First-principles data

| Formula | Case | Method | Remark | Transition-state energy (relative to the separated reactants) [eV] | Activation barrier (from the adsorbed state) [eV] | Shift of the transition-state energy by the inhibitor (inhibited less uninhibited surface, each at its best site) [eV] | Reaction energy (from the separated reactants to the adsorbed products) [eV] | Reaction energy (from the separated reactants to the separated products) [eV] |
|---|---|---|---|---|---|---|---|---|
| amorphous HfO2 with 6.7 OH per nm² | reaction O-H* + InMe3 → O-InMe2* + CH4 (InMe3 = trimethylindium) at a full inhibitor layer of butanethiol (bound by BuSH + OH* → C4H9S* + H2O; 3.3 per nm²), less one molecule per cell,, 1.19 nm² cell | r2SCAN+rVV10 | not checked against measurements; one patch of a glass that a learned potential made | -0.32 | 0.73 | 0.51 | -1.95 | -1.77 |